compound  symmetry  system  method  remark  ε(0)  expt.
CsKH2S2  Pm, No. 6  -  DFT (PBEsol)  -  9  -
Al2TeSSe  Cc, No. 9  in the unit cell of Ga2TeSSe  DFT (PBEsol)  -  8  -
Sr2ZrPbO6  P2_1/c, No. 14  -  DFT (PBEsol)  -  26  -
In3GaS2Te4  P1  -  DFT (PBEsol)  doubtful  14  -
fergusonite LuNbO4  C2/c  +0.8% uniaxial strain along [100]  r2SCAN meta-GGA  -  20  unstrained LuNbO4 (C2/c): static permittivity 17.4 (ceramic, microwave frequency (GHz))
CaSc2ZrO6  R3, No. 146  pressurized to 7.5 GPa  r²SCAN+D3(BJ)  -  15  -
Na2LaBiTe3S  Pm, No. 6  -  r2SCAN meta-GGA  -  22  -
KBiO2  C2/c, No. 15  +1% (010) biaxial strain  DFT (PBEsol)  -  14  -
KAuSe2  P4/mbm, No. 127  -3% (100) biaxial strain  DFT (PBEsol)  doubtful  11  -
calcium metavanadate (CaV2O6)  C2/m, No. 12  -  r2SCAN meta-GGA  -  11  static permittivity 10.2 (ceramic, microwave frequency)
Sr3Ca3SnS8  R-3m, No. 166  uniaxial [11-20] strain of +3%, laterally clamped  r2SCAN meta-GGA  -  11  -
BaSrSc2S6  Cm  -  DFT (PBEsol)  -  16  -
CsRhS2  R-3m, No. 166  -  DFT (PBEsol)  doubtful  14  -
B2CO  I-42d  -  r2SCAN meta-GGA  -  13  -
Li2Mg2TlGaO6  C2  +0.75% biaxial strain in the (001) plane  r2SCAN meta-GGA  -  21  -
CdHfF6  Fm-3m, No. 225  pressurized to 16 GPa  r2SCAN meta-GGA  -  27  -